Computed values

Formula; Space group; System; Functional; Remark; ²⁹Si isotropic hyperfine coupling constant [MHz]; Axial component b of the ²⁹Si hyperfine tensor (A∥ = a + 2b) [MHz]
4H-SiC; P6₃mc; complex formed by nitrogen at the carbon position and a hydrogen interstitial, 4H polytype, charge +1, spin 1/2, on the quasi-cubic site of C, about Cs symmetry, nucleus: Si with 4 C at 1.88 to 1.89 Å, 3.99 Å from the atom with the most spin; PBEsol on HSE06 geometries; "this charge is never the stable one; the isotropic part lacks core polarization"; -24.8; -2.53
diamond cubic Si; -; complex formed by substitutional nitrogen and substitutional tin, charge 0, spin 1/2, about C3v symmetry, nucleus: Si with 4 Si at 2.35 to 2.37 Å, 7.63 Å from the atom with the most spin, mean of 3 alike; DD-PBE0 on HSE06 geometries; "rough, as it's sensitive to the k-mesh; the isotropic part lacks core polarization"; -10.9; -0.48
β-Si₃N₄; -; magnesium at the silicon position, charge -1, spin 1/2, about Cs symmetry, nucleus: Si with 4 N at 1.72 to 1.74 Å, 1.74 Å from the atom with the most spin, mean of 2 alike; r2SCAN on HSE06 geometries; the isotropic part lacks core polarization; 27.6; 0.32
quartz (SiO₂); P3₂21; complex formed by a hydrogen interstitial and a hydrogen interstitial, charge -1, spin 1/2, about C2 symmetry, nucleus: Si with 4 O at 1.58 to 1.63 Å, 2.71 Å from the atom with the most spin, mean of 2 alike; DD-PBE0 on HSE06 geometries; "this charge is never the stable one; the isotropic part lacks core polarization"; -1.61; -0.38